Calculated properties

When a neutral B atom on Ga's site in bare c(4×4)β-reconstructed GaAs(001) surface (1.28 nm² supercell) is calculated with RPBE//r2SCAN+rVV10 (remark: r2SCAN+rVV10 missed its lab check), the ΔE(9→3) for segregation between atomic layers (negative if favourable) is -0.72 eV, the energy change on moving the solute from the ninth to the fifth atomic layer (negative if favourable) is -0.08 eV and the layer-9-to-layer-7 segregation energy, counting atomic layers (negative means favourable) is -0.06 eV.
We ran rev-vdW-DF2//r2SCAN+rVV10 on the reaction Ga(py)* + 3 F* → Ga vacancy + GaF3(py)(g) (py = pyridine) at a top Ga atom (originally bonded to 5 F) on GaF₃(011̄2) slab at its fivefold-coordinated site (2.01 nm² supercell) (remark: not checked against measurements) and found that its energy required for desorption of the etch product is 4.09 eV.
When an O atom (bonded to H and C; donating an H bond to O) of intact adsorbed HCOOH on aminated m-HfO₂(001) surface with bridging NH₂ and bridging OH coverages of 3.8 and 3.8 nm⁻², respectively (θ = 0.95 nm⁻²) is calculated with HSE06 ΔSCF on r2SCAN+rVV10 geometries (remark: its lab check passed, but had no case like this; the surface is metastable, as it has a lower form; at best metastable, as a reacted form is lower), the EB(O 1s) (adsorbate-free surface E_vac = 0, calibrated to one experimental line) is 538.82 eV and the O 1s BE shift from the substrate signal is 4.12 eV.
When the oxidation of the Si–Ge bond in SiH(GeH₃)₂-GeH₃ (a cluster model of SiGe) by aqueous H₂O₂ in the presence of HF (extra explicit H2O: 3, etchant: 1 M and preassociated, oxidation: multistep) is calculated with PBE0-D3(BJ)/SMD//B3LYP-D4 (remark: this method missed its lab check), the ΔGRC relative to isolated reactants (T = 25 °C) is 20.5 kJ mol⁻¹, the Gibbs activation energy ΔG‡ of TS1 measured from the separate reactants (2 H transfers with formation of the Si-O bond, 25 °C) is 121.5 kJ mol⁻¹, the Gibbs free energy of the intermediate (adduct) relative to the separated reactants at 25 °C is 121.1 kJ mol⁻¹, the ΔG_rel(TS2) vs. separated reactants, Ge-O making, Si-Ge and O-O breaking, 2 H transfers, 25 °C is 122.1 kJ mol⁻¹ and the ΔG(separated reactants → product complex) at 25 °C is -379.2 kJ mol⁻¹.
We ran HSE06 on r2SCAN geometries on an In atom (bonded to 5 O; 3.20 Å from the defect) at an O vacancy with one H 2.5 Å away (charge -1; as H on metal; the missing O was bonded to 2 In and 1 Ga; the metals nearest to the vacant site are In at 1.4 Å, Ga at 1.6 Å, In at 2.2 Å, In at 3.2 Å and In at 3.5 Å) in amorphous multicomponent oxide with In, Ga and Zn cations in a mole ratio of 10:1:1 (remark: such values missed their lab check, which had only other elements; a learned potential made the glass; metals trap two of the electrons, and in HSE06 such forms are almost never as stable as charge +1) and found that its ¹¹⁵In nuclear quadrupole coupling constant (C_Q) is -257 MHz.
We ran r2SCAN+rVV10 on a surface Co atom (bonded to 9 Co, and to Zr of the adsorbate; 0.2 Å below the adsorbate-free surface's top heavy atom) beside intact adsorbed ZrCl4 on clean Co(0001) (θ = 1.19 nm⁻²) and found that its shortest Co–Co bond length is 2.29 Å, its largest bonded Co–Co distance is 2.51 Å and its Co(surface)-Zr(adsorbate) bond distance is 2.28 Å.
When the Pt(111)/wz-Al₀.₆₇Sc₀.₃₃N(0001)/Pt(111) heterostructure under short-circuit conditions (8 cation planes thick, ordered alloy with zigzag chains of the rarer cation, fcc Pt strained to fit the film, abrupt single-domain model, with Ta in place of the metal of the electrode's first plane at its top interface) is calculated with PBEsol on r2SCAN+rVV10 geometries (remark: not checked against measurements; an electrode reconstructed; such voltages were far off in lab checks, mostly with the wrong sign), the built-in potential at zero displacement field (top minus bottom electron barrier) is -0.67 V.
We ran r2SCAN on a freestanding 1.83-nm-thick (110)-oriented thin film of TiAl (space group P4/mmm) (13-atomic-layer film, symmetric Al termination, indexed in the four-atom cell setting) (remark: this method missed its lab check on elements' work functions; magnetic here, unlike the bulk, perhaps spuriously) and found that its work function is 4.15 eV.